Computed values

formula; symmetry; case; theory; ΔE_sub [eV]
Mg3GaAlO6; R3m; F atom occupying an O lattice site (site 4 of 6), 1 in every 24 substituted; PBE; 1.8